At the RPBE level, the (001) surface of CaRuSi2 [P21/m] shows an E_ads of NH2 (RPBE) of -0.42 eV, an E_ads of N2 (RPBE) of -0.09 eV and an E_ads(NH2) − E_ads(N2) (RPBE) of -0.33 eV.